| crystal | space group | system | theory | remark | result |
|---|---|---|---|---|---|
| reaction [Bi(H2O)8]³⁺ + SO4²⁻ ⇌ [Bi(SO4)(H2O)6]⁺ + 2 H2O in aqueous solution | - | ligand, in any protonation state: sulfate | ωB97M-V/SMD//B3LYP-D4 with no outer waters | this method missed its lab check; the method's mean absolute error on like measurements is 8.1 log units | log stability constant (log₁₀ K) at 25 °C 13.6; ΔG° of reaction at 25 °C -77.5 kJ/mol |
| free-electron capture by gas-phase Al2Cl6 with loss of neutral AlCl3 to form AlCl3⁻ | - | - | B2GP-PLYP-D3(BJ)//ωB97X-D3(BJ) | not checked against measurements | 0 K thermochemical threshold energy 0.07 eV |
| zincblende Si0.5Ge0.5 | F-43m, no. 216 | H-P pair (H_i–P_Si), an ordered alloy, charge +1, spin 1/2, about C3v symmetry, nucleus: Si with 4 Ge at 2.38 to 2.40 Å, 6.57 Å from the atom with the most spin, mean of 3 alike | DD-PBE0 on HSE06 geometries | this charge is never the stable one | Voronoi spin population of the atom 0.009 electrons |
| CH3 adsorbed on a (0001) ruthenium surface already carrying 1.9 ethylcyclopentadienyl ligands per square nanometer | - | surface cell area 1.59 nm² | RPBE//rev-vdW-DF2 | the same calculation in rev-vdW-DF2 missed its lab check on clean surfaces | E_ads (negative if bound) -1.28 eV |